1. Ga4Sb3As [I-42m]: r2SCAN+rVV10 bulk modulus B 60 GPa
2. Ti6PtSb (titanium platinum antimonide) [Pm-3, #200]: DFT (PBEsol) bulk modulus B 148 GPa
3. ReTeSe [F-43m]: r2SCAN meta-GGA bulk modulus B 81 GPa
4. Ra3LaO4 (radium lanthanum oxide) [C2/m, #12]: DFT (PBEsol) bulk modulus B 73 GPa
5. C4O2N10 [P212121]: r2SCAN+rVV10 bulk modulus B 15 GPa
6. Zn3Bi4Sb2 (zinc bismuth antimonide) [P-1, #2]: r2SCAN+rVV10 bulk modulus B 39 GPa
7. Cu2CdSiTe2S2 [C2, #5]: r2SCAN meta-GGA bulk modulus B 65 GPa
8. intermetallic TaVW [I4mm, #107]: r2SCAN meta-GGA bulk modulus B 231 GPa